First-principles data

Calculations on the (100) face of bismuth pyrotitanate (Bi2Ti2O7) (space group P4_12_12, no. 92) with r2SCAN meta-GGA yield an ionisation energy of 6.19 eV. Calculations on the (101) surface of alpha-Zn3P2 (space group P42/nmc) with r2SCAN meta-GGA yield an ionisation energy of 4.60 eV. Calculations on BeHgTe2(102) (space group I-42d, no. 122) with r2SCAN meta-GGA yield an ionisation energy of 5.36 eV. With r2SCAN+rVV10, we obtain for O15Sr5Ta4(0001) (space group P-3m1, no. 164) an ionisation energy of 5.30 eV. With r2SCAN+rVV10, we obtain for the (110) surface of NbNOF6 (space group I213) an ionisation energy of 10.14 eV. With r2SCAN meta-GGA, we obtain for GaLiN4Sn2(102) (space group I-42m, no. 121) an ionisation energy of 5.58 eV. Calculations on Cu2MgO4(001) (space group I4_1/amd, no. 141) with r2SCAN+U yield an ionisation energy of 6.07 eV. With r2SCAN+rVV10, we obtain for AcAs(100) (space group Fm-3m, no. 225) an ionisation energy of 3.74 eV. With r2SCAN meta-GGA, we obtain for alpha-strontium cyanamide(100) an ionisation energy of 4.85 eV. Calculations on the (100) face of aluminum arsenate (AlAsO4) (space group I4_1md, no. 109) with r2SCAN meta-GGA yield an ionisation energy of 8.14 eV. With r2SCAN meta-GGA, we obtain for As3Rb2(101) (space group Fddd, no. 70) an ionisation energy of 3.02 eV. With r2SCAN meta-GGA, we obtain for rhombohedral aluminum fluoride(01-12) an ionisation energy of 10.03 eV. Calculations on the (100) face of aluminum arsenide (AlAs) (space group Pbam, no. 55) with r2SCAN meta-GGA yield an ionisation energy of 5.67 eV. Measurements on AlAs (F-43m) find an ionisation energy of 6 eV. Calculations on the (10-1) face of calcium peroxide (CaO2) (space group C2/c, no. 15) with r2SCAN meta-GGA yield an ionisation energy of 5.24 eV. Calculations on the (010) face of HZO (HfZrO4) (space group Cmmm, no. 65) with r2SCAN meta-GGA yield an ionisation energy of 7.42 eV. Calculations on AsB2O6Rb(001) (space group I-42d, no. 122) with r2SCAN meta-GGA yield an ionisation energy of 7.03 eV.